{"compound": "vacancy-compensated La-doped Pca2₁ ZrO2, La on 6.25% of cation sites and vacancies on 1.56% of O sites", "system": "fully relaxed, one Zr30La2O63 SQS, uniform switching through the tetragonal P4_2/nmc structure", "method": "r2SCAN+rVV10", "average anion displacement relative to the cations [Å]": 0.505, "effective charge per anion over the polarization reversal path [e]": -1.97}
{"compound": "polar orthorhombic (space group No. 29) HfO2 co-substituted with Y (6.25% of cation sites) and Ti (3.12% of cation sites) plus compensating O-site vacancies (1.56% of O sites)", "system": "fully relaxed, one Hf29Y2TiO63 SQS, uniform switching through the tetragonal P4_2/nmc structure", "method": "r2SCAN+rVV10", "remark": "the tetragonal structure is distorted", "average anion displacement relative to the cations [Å]": 0.534, "effective charge per anion over the polarization reversal path [e]": -1.95}
{"compound": "wurtzite AlN with 16.7% La on the cation sublattice", "system": "(0001) thin film, in-plane biaxial strain 0%, one Al40La8N48 quasirandom supercell, homogeneous ferroelectric switching along the path through the planar h-BN-like configuration", "method": "r2SCAN+rVV10", "average anion displacement relative to the cations [Å]": 1.221, "effective charge per anion over the polarization reversal path [e]": -2.96}
{"compound": "polar orthorhombic (space group No. 29) ZrO2 co-substituted with La (6.25% of cation sites) and Ge (3.12% of cation sites) plus compensating O-site vacancies (1.56% of O sites)", "system": "σ = 0, Zr29La2GeO63 SQS (one configuration), homogeneous P reversal through Pbcm, O anions traversing the metal planes", "method": "r2SCAN+rVV10", "average anion displacement relative to the cations [Å]": 0.801, "effective charge per anion over the polarization reversal path [e]": -2.00}
{"compound": "polar orthorhombic (Pca21) HfO2 with B on 6.25% of the cation sites and compensating vacancies on 1.56% of the O sites", "system": "stress-free, one quasi-random Hf30B2O63 cell, uniform polarization reversal with the polar and spacer layers swapping roles", "method": "r2SCAN+rVV10", "average anion displacement relative to the cations [Å]": 0.442, "effective charge per anion over the polarization reversal path [e]": -1.93}
{"compound": "wurtzite Al0.67Sc0.33N with 8.33% La on the cation sublattice", "system": "(0001) thin film, in-plane biaxial strain -2%, one Al28Sc16La4N48 quasirandom supercell, homogeneous ferroelectric switching along the path through the planar h-BN-like configuration", "method": "r2SCAN+rVV10", "average anion displacement relative to the cations [Å]": 1.189, "effective charge per anion over the polarization reversal path [e]": -2.93}
{"compound": "wurtzite-structure AlN containing 25 at.% magnesium and 12.5 at.% tantalum relative to total cations", "system": "(0001) thin film, in-plane biaxial strain -1%, one Al30Mg12Ta6N48 quasirandom supercell, homogeneous ferroelectric switching along the path through the planar h-BN-like configuration", "method": "r2SCAN+rVV10", "average anion displacement relative to the cations [Å]": 1.198, "effective charge per anion over the polarization reversal path [e]": -2.98}
{"compound": "Hf0.5Zr0.5O2 (Pca2₁) doped with Ge at 6.25% of the cation sublattice", "system": "biaxially strained (+2%) (111) film, single Hf15Zr15Ge2O64 SQS, coherent polarization reversal through the tetragonal structure", "method": "r2SCAN+rVV10", "remark": "the tetragonal structure is distorted", "average anion displacement relative to the cations [Å]": 0.417, "effective charge per anion over the polarization reversal path [e]": -1.92}
{"compound": "polar orthorhombic (Pca21) ZrO2 with Mo on 6.25% of the cation sites and compensating vacancies on 3.12% of the cation sites", "system": "stress-free, one quasi-random Zr29Mo2O64 cell, uniform polarization reversal with the polar and spacer layers swapping roles", "method": "r2SCAN+rVV10", "average anion displacement relative to the cations [Å]": 0.592, "effective charge per anion over the polarization reversal path [e]": -1.98}
{"compound": "polar orthorhombic (space group No. 29) Hf0.5Zr0.5O2 co-substituted with Gd (3.12% of cation sites) and Ga (3.12% of cation sites) plus compensating O-site vacancies (1.56% of O sites)", "system": "σ = 0, one Hf15Zr15GdGaO63 SQS supercell, coherent polarization reversal with polar/spacer layer exchange", "method": "r2SCAN+rVV10", "average anion displacement relative to the cations [Å]": 0.523, "effective charge per anion over the polarization reversal path [e]": -1.96}
{"compound": "vacancy-compensated Ca-doped Pca2₁ ZrO2, Ca on 3.12% of cation sites and vacancies on 1.56% of O sites", "system": "(001) film with ε_xx = ε_yy = 0% in the film plane, one Zr31CaO63 SQS supercell, homogeneous reversal via space group Pbcm, O atoms traversing the cation planes", "method": "r2SCAN+rVV10", "average anion displacement relative to the cations [Å]": 0.704, "effective charge per anion over the polarization reversal path [e]": -2.00}
{"compound": "polar orthorhombic (Pca21) HfO2 with La on 6.25% of the cation sites and Nb on 6.25% of the cation sites", "system": "stress-free, one quasi-random Hf28La2Nb2O64 cell, uniform polarization reversal with oxygen crossing the cation planes, through Pbcm", "method": "r2SCAN+rVV10", "average anion displacement relative to the cations [Å]": 0.705, "effective charge per anion over the polarization reversal path [e]": -2.03}